We ran hybrid DFT (HSE06) on Ti2Si2MoC5 (R3m) and found that its density of states within about 0.4 eV of the Fermi level is 0.243 states/eV per atom.
We ran AM05 on neutral interstitial B (B_{i}) in nickel diantimonide (Pa-3) (24-atom cell) and found that its density of states within about 0.4 eV of the Fermi level is 0.398 states/eV per atom.
When Co substituting for Fe in Fe2AlSi (P4/mmm) (1 in 16) is calculated with DFT (r2SCAN), the density of states within about 0.4 eV of the Fermi level is 0.750 states/eV per atom.
We ran HSE12s on neutral interstitial O (O_{i}) in HfTa5W6 (C2/m) (24-atom cell) and found that its density of states within about 0.4 eV of the Fermi level is 0.588 states/eV per atom.
When TaV5Si2 (P-4m2) is calculated with DFT (PBEsol), the density of states within about 0.4 eV of the Fermi level is 1.201 states/eV per atom, the shear modulus (Hill average) is 63.45 GPa, the Young's modulus (Hill average) is 172.7 GPa, the highest zone-centre vibration of the computed cell is 356.6 cm⁻¹, the energy of mixing from V3Si and Ta3Si in the Pm-3n structure is 32.53 meV/atom and the Poisson's ratio (Hill average) is 0.360.
When a neutral vacant Y site (Va_{Y}) in Y2CuGeBi (P6_3/mmc) (30-atom cell) is calculated with DFT (r2SCAN), the density of states within about 0.4 eV of the Fermi level is 0.354 states/eV per atom.
When a neutral vacant Cu site (Va_{Cu}) (next to 9 Al and 3 Mo) in NbMoCu2Al8 (P312) (36-atom cell) is calculated with HSEsol, the density of states within about 0.4 eV of the Fermi level is 0.410 states/eV per atom.
When an Ir dopant on a Pt site (Ir_{Pt}) (next to 3 Pt and 3 Te) in mitrofanovite Pt3Te4 (R-3m) (16.7% Ir) is calculated with r²SCAN+rVV10, the density of states within about 0.4 eV of the Fermi level is 0.363 states/eV per atom.
We ran r²SCAN+SOC on an I dopant on a S site (I_{S}) in V2CS (R-3m) (1 in 7) and found that its density of states within about 0.4 eV of the Fermi level is 0.640 states/eV per atom.
We ran DFT (PBEsol) on a P dopant on a S site (P_{S}) (next to 6 Y) in SrY2S3 (P-3m1) (1 in 12) and found that its density of states within about 0.4 eV of the Fermi level is 0.298 states/eV per atom.
When Co3Si2 (P-3m1) is calculated with r²SCAN+SOC, the density of states within about 0.4 eV of the Fermi level is 0.391 states/eV per atom.
We ran DFT (PBEsol) on P substituting for As in Sr2Mn3As2O2 (C2/m) (1 in 8) and found that its density of states within about 0.4 eV of the Fermi level is 0.512 states/eV per atom, its spin polarisation near the Fermi level is -27.21 %, its net spin moment of the cell is 28.02 μB and its largest spin moment on one atom is 3.269 μB.